Computed values

Compound	Symmetry	Method	Result
triclinic GaCrF₃	No. 2	r²SCAN+U+rVV10 shifted to the HSE06 gap	refractive index at long wavelengths 2.19; electronic permittivity 4.82; birefringence at long wavelengths 0.989; onset of direct absorption at 1 per μm 2.16 eV; theoretical onset above band gap 0.20 eV; onset of direct absorption at 10 per μm 2.16 eV
PbCd(SeO3)2	R-3	r²SCAN shifted to the HSE06 gap	refractive index at long wavelengths 2.04; electronic permittivity 4.14; refractive index at 589 nm 2.09; birefringence at long wavelengths 0.125; birefringence at 589 nm 0.129; Abbe number 25
triclinic C₂₀H₂₈S₄	No. 2	r²SCAN+rVV10 shifted to the HSE06 gap	refractive index at long wavelengths 1.81; electronic permittivity 3.29; refractive index at 589 nm 1.90; birefringence at long wavelengths 0.293; birefringence at 589 nm 0.372; onset of direct absorption at 1 per μm 2.27 eV
rhombohedral CsTl₂SbBr₆	No. 146	r²SCAN+rVV10 shifted to the HSE06 gap	refractive index at long wavelengths 2.06; electronic permittivity 4.24; refractive index at 589 nm 2.18; birefringence at long wavelengths 0.018; birefringence at 589 nm 0.021; Abbe number 12
CsLiThSe3	Cmcm	r²SCAN+rVV10 shifted to the HSE06 gap	refractive index at long wavelengths 2.27; electronic permittivity 5.14; refractive index at 589 nm 2.41; birefringence at long wavelengths 0.166; birefringence at 589 nm 0.218; Abbe number 12
trigonal NaCoInF₆	No. 163	r²SCAN+U shifted to the HSE06 gap	refractive index at long wavelengths 1.46; electronic permittivity 2.14; refractive index at 589 nm 1.47; birefringence at long wavelengths 0.039; birefringence at 589 nm 0.041; Abbe number 68
trigonal Pd₃As₂S₈	No. 164	r²SCAN+rVV10 shifted to the HSE06 gap	refractive index at long wavelengths 2.70; electronic permittivity 7.29; refractive index at 589 nm 3.05; birefringence at long wavelengths 0.250; birefringence at 589 nm 0.223; onset of direct absorption at 1 per μm 2.24 eV
rhombohedral K₄Y₃ScSe₈	No. 166	r²SCAN+rVV10 shifted to the HSE06 gap	refractive index at long wavelengths 2.30; electronic permittivity 5.28; refractive index at 589 nm 2.46; birefringence at long wavelengths 0.129; birefringence at 589 nm 0.184; onset of direct absorption at 1 per μm 3.11 eV